With HSEsol, we obtain for a two-dimensional structure of PbSnI<sub>2</sub>Br<sub>2</sub> (remark: doubtful: it includes the strain energy of another functional's geometry) an energy of mixing from PbSnBr4 and PbSnI4 as such sheets of 6.159 meV/atom.